Calculated properties

With r2SCAN, we obtain for Zr2V3Ge4 in Pnma a μ_0M_s of 0.067 T and an electron spin polarisation at ε$_F$ of 19 %.
In the lab, Ru2Si3 (Pbcn) shows a hole mass of 7.5 m_e (orthorhombic, derived from temperature dependence of transport, Hall mobility and Seebeck) and a hole mass of 7.5 m_e (orthorhombic, Hall mobility and Seebeck). Calculations on Ru$_2$Si$_3$ in Pbcn with r2SCAN yield a m$_h$* (∥ b) of 0.17 m_e, a hole effective mass along the c axis of 0.51 m_e and a hole effective mass along the a axis of 0.51 m_e.
Calculations on C17H11ClO2 in P21 with r2SCAN+rVV10 yield a first-neighbor distance r(C–H) of 1.08 angstrom, a first-neighbor distance r(C–O) of 1.22 angstrom, a closest C–C contact distance of 1.34 angstrom and a first-neighbor distance r(C–Cl) of 1.73 angstrom.
Calculations on RbTaCl$_6$ in C2/c with r2SCAN+rVV10 shifted to the HSE06 gap yield a static index of refraction (electronic only) of 1.94, an ε$_∞$ of 3.78, a RI at 589 nm of 2.02, a birefringence Δn at long wavelengths of 0.013, a Δn at 589 nm of 0.019 and an Abbe number of 16.
Calculations on Zr$_4$CSb$_2$As in P$\bar{3}$m1 with r2SCAN yield a ratio of absorption cross-section to particle volume for a small sphere suspended in water at wavelengths of 400 to 700 nm of 15 μm²/μm³ and a ratio of absorption cross-section to particle volume for a small sphere suspended in water at wavelengths of 700 to 1350 nm of 5.1 μm²/μm³.
Calculations on Zr$_6$SnBi$_2$ in P$\bar{6}$2m with r2SCAN yield a main component V$_{zz}$ of the EFG tensor at Sn of -11.3 ×10²¹ V/m², an asymmetry parameter η of the Sn EFG tensor of 0.00, a main component V$_{zz}$ of the EFG tensor at Bi of 11.5 ×10²¹ V/m², an asymmetry parameter η of the Bi EFG tensor of 0.00, an absolute value of the nuclear quadrupole coupling constant of bismuth of 118 MHz and a max. NQR freq. (Bi) of 19.6 MHz.
With r2SCAN shifted to the HSE06 gap, we obtain for Ba$_3$SrMg$_2$Si$_4$O$_{14}$ in Cm a n$_a$(589 nm) of 1.66, a refractive index along the b axis at 589 nm of 1.66 and a n$_c$(589 nm) of 1.68.
With r2SCAN, we obtain for ScMg5Cu6 in Cmmm a plasma frequency of 5.30 eV, a Fermi velocity v$_F$ (rms) of 6.87 ×10⁵ m/s, a ρλ of 12.7 ×10⁻¹⁶ Ω m², a smallest principal plasma frequency of 4.60 eV, a highest plasma frequency ω$_p$ in any direction of 5.76 eV and a best-axis ρλ of 11.3 ×10⁻¹⁶ Ω m².